Computed values

LaIrC2 (space group Amm2) by r²SCAN → net magnetization 0.00 μ_B/atom
cubic Laves phase Cr2Ta by PBE → net magnetization 0.00 μ_B/atom